Computed values

Compound & Case & Functional & Remark & Arrhenius E_des for intact molecular desorption at 250 °C [eV] & Base-10 logarithm of the rate constant for desorption of the intact molecule in s⁻¹ at 150 °C & Base-10 logarithm of the rate constant for desorption of the intact molecule in s⁻¹ at 250 °C \\
\hline
hydroxylated α-cristobalite SiO2(101) (4.9 single silanols/nm²) & bis(ethylcyclopentadienyl)ruthenium adsorbed on a full inhibitor layer of (dimethylamino)trimethylsilane (bound by SiMe3(NMe2) + H* → SiC3H9* + C2H7N; 2.5 per nm²), less one molecule per cell,, cell footprint 1.63 nm² & transition-state theory on rev-vdW-DF2//r2SCAN+rVV10 & not checked against measurements; with estimated vibrations & 0.63 & 10.7 & 12.2 \\